DFT results

## ordered GeTe0.5S1.5 (C2, #5), -0.5% axial strain in the [010] direction
r²SCAN results
remark: doubtful
direction-averaged hole mass mh (harmonic mean): 1.416 m₀

## SrBiFeTiO6 (R3)
PBEsol results
remark: not the ground state; doubtful
direction-averaged hole mass mh (harmonic mean): 1.638 m₀

## Zn2SnSiP4 (I-4)
rVV10+U results
direction-averaged hole mass mh (harmonic mean): 0.222 m₀

## BaSr2CdTe4 (barium strontium cadmium telluride) (P2/m, #10)
optB88-vdW results
direction-averaged hole mass mh (harmonic mean): 0.287 m₀

## Sn2BiNbO6 (tin bismuth niobium oxide) (R3, #146), +4.5% axial strain in the [11-20] direction
rev-vdW-DF2 results
direction-averaged hole mass mh (harmonic mean): 0.719 m₀
elastic strain energy: 11.14 meV atom⁻¹
axial stress under uniaxial loading (tensile positive): 4.493 GPa

## Pb3O4 (red lead) (Pbam, #55), (001)-plane biaxial strain: +0.5%
PBEsol results
direction-averaged hole mass mh (harmonic mean): 0.447 m₀
elastic strain energy: 0.214 meV atom⁻¹
avg. in-plane stress (+ = tension): 0.404 GPa

## LaSnSbO6 (P-31c)
PBEsol results
remark: doubtful
direction-averaged hole mass mh (harmonic mean): 2.686 m₀

## C10H5ClO3 (P-1)
HSE06+D3(BJ) results
remark: doubtful
direction-averaged hole mass mh (harmonic mean): 7.622 m₀